When Al2NP (Pmc21) (at 12 GPa) is calculated with HSE06, the calculated band gap is 1.5 eV.

We ran HSE06+D3(BJ) on Sc2CF2 (P-3m1) and found that its calculated band gap is 1.9 eV.

When Na2BaO2 (P-3m1) is calculated with B3PW91, the calculated band gap is 4.6 eV.

We ran DSH on GaSiO3 (P-31m, trigonal) (strained +0.75% in shear between [0001] and [11-20]) and found that its calculated band gap is 7.0 eV.

We ran DD-RSH-CAM on KAgZnS2 (P2/c) and found that its calculated band gap is 3.5 eV.

When Rb2PI5 (I4mm, tetragonal) is calculated with r2SCAN, the calculated band gap is 2.0 eV.

When AlCd2LiSe4 (I-4, tetragonal) (pressure: 4 GPa) is calculated with HSE06, the calculated band gap is 2.9 eV.

We ran LDA (VWN) on Cs2Al2P2S (C2/m) and found that its calculated band gap is 1.7 eV.

When Sb2STe2 (C2/m) is calculated with TPSSh, the calculated band gap is 0.5 eV.

We ran HSE06 on InTl2KBr4 (P2/m, monoclinic) ((100)-plane biaxial strain: -0.8%) and found that its calculated band gap is 2.4 eV.

We ran HSE06 on ZnAgIn2 (P4mm, tetragonal) and found that its calculated band gap is 0.0 eV.

When AlIrHfBa (F-43m, cubic) is calculated with BEEF-vdW (remark: doubtful: the gap is so narrow that the bands may be crossed or inverted), the calculated band gap is 0.1 eV.

When Al3PSb2 (P3m1, trigonal) (pressure: 3 GPa) is calculated with PBEsol+D3, the calculated band gap is 0.4 eV.

We ran HISS on AlRuMo4N2 (P-6m2, hexagonal) and found that its calculated band gap is 0.0 eV.

When Ga3BP4 (Amm2, orthorhombic) is calculated with HSE06, the calculated band gap is 1.6 eV.

When Al2InNSb2 (Cm, monoclinic) is calculated with r²SCAN+SOC, the calculated band gap is 0.0 eV.